{"formula": "MgSe₄Tl₂", "sg": "P4̄2m", "xc": "DFT-LDA", "formation energy [eV/atom]": -0.4}